{"formula": "tetragonal scheelite BiVO4", "sg": "I41/a", "case": "Ag substituting for Bi, 1 in 4", "xc": "WC", "remark": "doubtful: it includes the strain energy of another functional's geometry", "ΔE_sub [eV]": 5.1}
{"formula": "Pt₂Pd₃Cu", "sg": "#123", "xc": "PET-MAD-S 1.6 (machine-learned potential)", "heat of formation [eV per atom]": -0.1}
{"formula": "W₃MoSe₃Te₅", "sg": "#8", "case": "substitutional Ta on the W site (site 2 of 3), on 1 of 6 sublattice sites", "xc": "PBEsol", "remark": "doubtful", "total spin magnetic moment of the cell [μ_B]": 0.000, "largest atomic spin magnetic moment [μ_B]": 0.000}
{"formula": "In₅AlNP₅", "sg": "#1", "case": "substitutional C on the N site, on 1 of 4 sublattice sites", "xc": "r2SCAN+D3(BJ)-ATM", "calculated electronic gap between occupied and empty levels [eV]": 0.000}
{"formula": "ZrTiCoGe", "sg": "#26", "xc": "PET-OMat-S (machine-learned potential)", "Voigt–Reuss–Hill shear modulus [GPa]": 59.25, "modulus of elasticity (Hill average) [GPa]": 155.2, "highest phonon frequency at q = 0 for the cell used in the calculation [cm⁻¹]": 260.0, "Poisson's ratio (Hill)": 0.309, "polycrystalline longitudinal sound velocity [km/s]": 5.606, "transverse acoustic velocity vT in polycrystalline form [km/s]": 2.945}
{"formula": "Y2Ta2C3", "sg": "P-1", "case": "neutral C vacancy (next to 2 Ta), 35-atom cell", "xc": "HSE03", "N(E) within ~0.4 eV of EF [states/eV per atom]": 0.412}
{"formula": "Y3Au2Ag3", "sg": "P31m", "xc": "r2SCAN", "N(E) within ~0.4 eV of EF [states/eV per atom]": 0.606}
{"formula": "PtNiCu₃", "sg": "#44", "case": "(010) facet, 3.5 Å slab", "xc": "r2SCAN", "N(E) within ~0.2 eV of EF [states/eV per atom]": 0.670, "degree of spin polarisation around EF [%]": -44.57, "largest atomic spin magnetic moment [μ_B]": 0.797}
{"formula": "PtZn₂Al", "sg": "#194", "case": "neutral Al on the Zn site, 32-atom supercell", "xc": "vdW-DF-cx", "N(E) within ~0.4 eV of EF [states/eV per atom]": 0.203}
{"formula": "TiRhAl₅", "sg": "#123", "case": "neutral missing Rh atom, 28-atom supercell, elemental reference states", "xc": "PET-OMat-S (machine-learned potential)", "E_f [eV]": 3.0}
{"formula": "SrAl", "sg": "#63", "case": "neutral missing Al atom (4-fold site), 32-atom supercell", "xc": "HSE06", "N(E) within ~0.4 eV of EF [states/eV per atom]": 0.576}
{"formula": "Sc₆As₅Se", "sg": "#12", "case": "(010) facet, 11.5 Å slab", "xc": "r2SCAN+rVV10+SOC", "WF [eV]": 4.0}